Formula & Symmetry & System & Theory & Remark & Result \\
\hline
rhombohedral IrCo$_2$Pt(11$\bar{2}$0) surface & R$\bar{3}$m, #166 & 4.0 Å thin film & GGA-PBEsol & - & density of states within about 0.2 eV of the Fermi level 1.663 states/eV per atom; largest spin moment on one atom 1.968 μB \\
hexagonal Nb$_2$Co$_3$Sn(10$\bar{1}$0) surface & P6$_3$/mmc, #194 & 4.3 Å thin film & PBEsol+SOC & - & calculated band gap 0.00 eV \\
monoclinic ordered Cd$_{0.2}$Zn$_{0.8}$S & Cm, #8 & - & HSE & - & lattice constant a 12.93 Å; lattice constant b 3.887 Å; lattice constant c 9.563 Å \\
monoclinic MgScZn$_3$ & P2$_1$/m, #11 & neutral missing scandium atom ($\mathrm{v_{Sc}}$), pure-element reservoirs, 40-atom supercell & GGA-PBEsol & - & formation energy 2.57 eV \\
hexagonal Ni$_2$SnTe$_2$ & P6$_3$/mmc, #194 & - & r²SCAN+D3(BJ) & - & lattice constant a 3.862 Å; lattice constant c 15.79 Å; density 7.999 g/cm³; mean distance to the nearest neighbour 2.548 Å; mean spacing of the layers 7.895 Å \\
tetragonal Rb$_2$ZnGeSe$_4$ & I$\bar{4}$2m, #121 & lithium-for-zinc substitution ($\mathrm{Li_{Zn}}$), 1 of 4 replaced & WC & doubtful: it includes the strain energy of another functional's geometry & substitution energy 0.03 eV \\
monoclinic SrLa$_2$SnO$_6$ & P2$_1$/c, #14 & indium-for-tin substitution ($\mathrm{In_{Sn}}$), 1 of 4 replaced & BLYP & doubtful: it includes the strain energy of another functional's geometry & substitution energy 0.66 eV \\
orthorhombic CoPdPt$_7$ & Fmm2, #42 & - & EAM (force field) & - & bulk modulus 287 GPa \\
tetragonal WMo$_2$Cr(110) surface & P4/mmm, #123 & 4.3 Å thin film & HSE & - & work function 4.63 eV \\
rhombohedral HfZrAsP & R3m, #160 & - & r²SCAN & - & volume 19.1 Å³ per atom \\
rhombohedral Sr$_3$Au$_2$Al$_7$ & R$\bar{3}$m, #166 & - & HSE & - & calculated band gap 0.00 eV \\
RuRh2Pt & I-4m2 & (100) surface, 5.7 Å film & GGA-PBEsol & - & calculated band gap 0.00 eV \\
orthorhombic HfTa$_2$Zr$_3$GaBi$_2$ & Amm2, #38 & - & GGA-PBEsol & - & formation energy -0.28 eV per atom \\
trigonal SrPb$_2$Te$_3$(11$\bar{2}$0) surface & P$\bar{3}$m1, #164 & 9.2 Å thin film & sX-LDA & - & electron affinity 3.28 eV \\
rhombohedral ordered SrMg$_{0.5}$Zn$_{0.5}$ & R3m, #160 & - & v2-sregTM & - & calculated band gap 0.00 eV \\
monoclinic LaCe$_2$Sn$_3$Bi$_6$ & C2/m, #12 & - & PET-OMat-S (machine-learned potential) & - & bulk modulus 53 GPa \\
cubic ScHf$_3$N$_4$ & Pm$\bar{3}$m, #221 & neutral missing hafnium atom ($\mathrm{v_{Hf}}$), 32-atom supercell & LDA & - & density of states within about 0.4 eV of the Fermi level 0.232 states/eV per atom \\
chalcopyrite CdSnP2 & I-42d & Pb substituting for Cd, 1 in 8 & r²SCAN & - & substitution energy 1.66 eV \\
Mg8Ag2In & Imm2 & Sn substituting for In, 1 in 4 & PET-MAD-S 1.6 (machine-learned potential) & - & substitution energy -0.09 eV \\
tetragonal TaMo(110) surface & I4/mmm, #139 & 14.4 Å thin film & CHGNet 0.3.0 (machine-learned potential) & - & surface energy 2.27 J/m² \\
NbRh5Si & P4/mmm & - & r²SCAN+SOC & - & density of states within about 0.4 eV of the Fermi level 0.682 states/eV per atom \\
monoclinic HfZr$_2$TiS$_2$O$_6$ & C2, #5 & - & rMS-RPBEl & - & formation energy -2.54 eV per atom \\
hexagonal La$_3$RhAg$_2$In$_3$(10$\bar{1}$0) surface & P$\bar{6}$2m, #189 & 6.5 Å thin film & HSE & - & calculated band gap 0.00 eV \\
monoclinic Cu$_3$Si & C2/m, #12 & neutral missing silicon atom ($\mathrm{v_{Si}}$), 32-atom supercell & r²SCAN & - & density of states within about 0.4 eV of the Fermi level 0.278 states/eV per atom \\
monoclinic Na$_2$TiNi$_2$S$_4$(010) surface & C2/m, #12 & 3.5 Å thin film & SevenNet-0 (machine-learned potential) & - & surface energy 0.30 J/m² \\
monoclinic HfZr$_2$TaSe$_8$ & C2/m, #12 & phosphorus-for-selenium substitution ($\mathrm{P_{Se}}$) (site 4 of 4), 1 of 16 replaced & rVV10 & - & density of states within about 0.4 eV of the Fermi level 0.336 states/eV per atom \\
orthorhombic Hf$_2$N(010) surface & Pnnm, #58 & 10.9 Å thin film & GGA-PBEsol & - & density of states within about 0.2 eV of the Fermi level 0.756 states/eV per atom \\
monoclinic Hg$_2$ZnSeTe$_2$(010) surface & Cm, #8 & 4.4 Å thin film & HSE03 & - & calculated band gap 2.10 eV \\
L12 PtNi3 & Pm-3m & Au substituting for Ni, 1 in 24 & r²SCAN+rVV10 & - & substitution energy 0.70 eV \\
tetragonal Ni$_4$Al(001) surface & I4/m, #87 & 7.1 Å thin film & GGA-PBEsol & - & surface energy 2.58 J/m² \\
HfRuCo2B & P2/m & Ag substituting for Ru, 1 in 6 & GGA-PBEsol & - & density of states within about 0.4 eV of the Fermi level 0.489 states/eV per atom; spin polarisation near the Fermi level -17.00 %; net spin moment of the cell 2.822 μB; largest spin moment on one atom 0.343 μB \\
tetragonal Pt$_5$AlSi & P4/mmm, #123 & gallium-for-aluminum substitution ($\mathrm{Ga_{Al}}$), 1 of 4 replaced & r²SCAN+SOC & - & substitution energy 1.15 eV \\